{"formula": "SbTeSe", "sg": "No. 2", "xc": "PBEsol", "Poisson's ratio (Voigt–Reuss–Hill average)": 0.284, "longitudinal acoustic velocity (polycrystalline average) [km/s]": 2.470, "polycrystalline transverse sound velocity [km/s]": 1.356, "Θ_D (elastic) [K]": 146.9}
{"formula": "Sc6Al2O", "sg": "No. 225", "xc": "SevenNet-0 (machine-learned potential)", "Poisson's ratio (Voigt–Reuss–Hill average)": 0.337, "longitudinal acoustic velocity (polycrystalline average) [km/s]": 6.657, "polycrystalline transverse sound velocity [km/s]": 3.304, "Θ_D (elastic) [K]": 416.5}